formula & space group & theory & formation energy [eV per atom] & experiment \\
\hline
Mg$_{2}$HgSeS$_{2}$ & Cmc2$_{1}$ & r2SCAN+rVV10 & -1.13 & - \\
chalcopyrite NaPN2 & I-42d & DFT (r2SCAN) & -0.80 & - \\
geikielite (MgTiO3) & R-3 & r2SCAN+U & -3.25 & formation enthalpy -1576.2 kJ/mol \\
NiIrSbO$_{6}$ & P4$_{2}$nm & r2SCAN+U & -1.30 & - \\